First-principles data

Within r2SCAN+rVV10, against HSE06's band edges, a Rb atom occupying a Sr lattice site in cubic Sr3PBr3 [I4132] is found to have an EA − EV of 0.99 eV, a depth of the defect's deepest level from the nearer band edge of 0.99 eV, an acceptor PL peak energy of 1.31 eV and a classical barrier for nonradiative carrier capture of 1.05 eV.

A Ga atom occupying a Ge lattice site in rutile GeO2 [P42/mnm] was studied in r2SCAN, against HSE06's band edges, where its EA − EV equals 0.66 eV and its depth of the defect's deepest level from the nearer band edge equals 0.66 eV.

A Li atom occupying a Zn lattice site in monoclinic K3NaZn12O14 [Pm] was studied in r2SCAN+rVV10, against HSE06's band edges, where its EA − EV equals 1.16 eV and its depth of the defect's deepest level from the nearer band edge equals 1.16 eV.

Within a hydrogen-like model (on r2SCAN+rVV10's band mass), the In vacancy in tetragonal InAlSi2Se4S2 [I4/mcm] (remark: a hydrogen-like estimate) is found to have an EA − EV of 0.05 eV and a depth of the defect's deepest level from the nearer band edge of 0.05 eV.

An In atom occupying a Sn lattice site in trigonal Mg3HfSn4I18 [P3] was studied in r2SCAN+rVV10, against HSE06's band edges (remark: relaxed again to a c axis 10% shorter than its try's), where its EA − EV equals 1.32 eV.

Within r2SCAN, against HSE06's band edges, a Li atom occupying a Zn lattice site in orthorhombic K2MgZn5O7 [Pmn21] is found to have an EA − EV of 0.82 eV and a depth of the defect's deepest level from the nearer band edge of 0.82 eV.

A Li atom occupying a Mg lattice site in trigonal Mg2Al2Te2SeS2 [P-3m1] was studied in r2SCAN+rVV10, against HSE06's band edges, where its EA − EV equals 0.13 eV and its depth of the defect's deepest level from the nearer band edge equals 0.13 eV.

Within r2SCAN, against HSE06's band edges, an Al atom occupying a Ge lattice site in tetragonal LiGaGe2N4 [I-4] is found to have an EA − EV of 1.13 eV and a depth of the defect's deepest level from the nearer band edge of 1.13 eV.

Within r2SCAN, against HSE06's band edges, a Mg atom occupying an Al lattice site in trigonal BeAl10Si5C4N12 [P3m1] is found to have an EA − EV of 0.84 eV, a depth of the defect's deepest level from the nearer band edge of 0.84 eV, an acceptor PL peak energy of 2.81 eV and a classical barrier for nonradiative carrier capture of 3.13 eV.

Within r2SCAN, against HSE06's band edges, an As atom occupying a Se lattice site in orthorhombic CsBeScSe3 [Cmcm] is found to have an EA − EV of 0.84 eV, a depth of the defect's deepest level from the nearer band edge of 0.84 eV, a defect luminescence band maximum of 1.16 eV and a classical barrier for nonradiative carrier capture of 0.60 eV.

Within r2SCAN, against HSE06's band edges, a Be atom occupying an Al lattice site in rhombohedral Al4SiCN4 [R3m] is found to have an EA − EV of 1.26 eV and a depth of the defect's deepest level from the nearer band edge of 1.26 eV.

Within r2SCAN, against HSE06's band edges, the Cu vacancy in monoclinic Cu2ThTi2O7 [C2/m] is found to have an EA − EV of 0.27 eV and a depth of the defect's deepest level from the nearer band edge of 0.27 eV.

A Ge atom occupying an As lattice site in orthorhombic Al5As3Se3 [Pmc21] was studied in r2SCAN+rVV10, against HSE06's band edges, where its EA − EV equals 0.67 eV, its depth of the defect's deepest level from the nearer band edge equals 0.67 eV and its acceptor PL peak energy equals 1.92 eV.

Within r2SCAN+rVV10, against HSE06's band edges, C on N's site in 6H-BN [P63mc] is found to have an EA − EV of 1.27 eV and a depth of the deepest carbon defect level of 1.27 eV.

Within r2SCAN+rVV10, against HSE06's band edges, a Be atom occupying an Al lattice site in orthorhombic AlTeI [Pnma] is found to have an EA − EV of 0.84 eV, a depth of the defect's deepest level from the nearer band edge of 0.84 eV, a defect luminescence band maximum of 1.73 eV and a classical barrier for nonradiative carrier capture of 1.67 eV.

Within a hydrogen-like model (on r2SCAN+rVV10's band mass), a H interstitial in trigonal Y2O2Te [P-3m1] (remark: a hydrogen-like estimate) is found to have an EA − EV of 0.04 eV and a depth of the defect's deepest level from the nearer band edge of 0.04 eV.